formula; space group; case; method; remark; result
SrF2; Fm-3m; fluorite-type structure, in shear on (111) along [11-2], other stresses relaxed; DFT-r2SCAN; past the first instability in r2SCAN; "lowest phonon frequency (over a small supercell's wavevectors without the translations, negative if imaginary, at 24.5% shear strain) -1.28 THz; lowest phonon frequency (over a small supercell's wavevectors without the translations, negative if imaginary, at 28% shear strain) -2.73 THz; lowest phonon frequency (over a small supercell's wavevectors without the translations, negative if imaginary, at 31.5% shear strain) -3.33 THz"
TaAl3; I4/mmm; D022 structure, in tension along [111], other stresses relaxed; DFT-r2SCAN; -; "lowest phonon frequency (over a small supercell's wavevectors without the translations, negative if imaginary, at 10% tensile strain) 2.17 THz; lowest phonon frequency (over a small supercell's wavevectors without the translations, negative if imaginary, at 12.5% tensile strain) 1.64 THz"
NbAl3; I4/mmm; D022 structure, in shear on (110) along [1-10], other stresses relaxed; DFT-r2SCAN; -; "lowest phonon frequency (over a small supercell's wavevectors without the translations, negative if imaginary, at 14% shear strain) 3.35 THz; lowest phonon frequency (over a small supercell's wavevectors without the translations, negative if imaginary, at 17.5% shear strain) 1.42 THz"
VSi2; P6222; C40 structure, in shear on (0001) along [01-10], other stresses relaxed; DFT-r2SCAN; -; lowest phonon frequency (of the zone-centre optical modes, negative if imaginary, at 21% shear strain) 1.60 THz
Co; P6_3/mmc; under a constant hydrostatic pressure of 4 GPa, in tension along [0001], other stresses relaxed, stress and strain counted from the hydrostatic state; DFT-PBEsol; -; "lowest phonon frequency (over a small supercell's wavevectors without the translations, negative if imaginary, at 7.5% tensile strain) 2.76 THz; lowest phonon frequency (over a small supercell's wavevectors without the translations, negative if imaginary, at 10% tensile strain) 1.32 THz"
TiO2; I4_1/amd; anatase structure, in tension along [001], other stresses relaxed; DFT-r2SCAN; past the first instability in r2SCAN; "lowest phonon frequency (over a small supercell's wavevectors without the translations, negative if imaginary, at 17.5% tensile strain) -2.83 THz; lowest phonon frequency (over a small supercell's wavevectors without the translations, negative if imaginary, at 20% tensile strain) -4.46 THz"
Ni; Fm-3m; in tension along [111], other stresses relaxed; DFT-PBEsol; past the first instability in PBEsol; "lowest phonon frequency (over a small supercell's wavevectors without the translations, negative if imaginary, at 15% tensile strain) -1.39 THz; lowest phonon frequency (over a small supercell's wavevectors without the translations, negative if imaginary, at 17.5% tensile strain) -2.30 THz; lowest phonon frequency (over a small supercell's wavevectors without the translations, negative if imaginary, at 20% tensile strain) -2.88 THz"
CdTe; F-43m; in shear on (001) along [110], other stresses relaxed; DFT-r2SCAN; -; lowest phonon frequency (over a small supercell's wavevectors without the translations, negative if imaginary, at 31.5% shear strain) 0.51 THz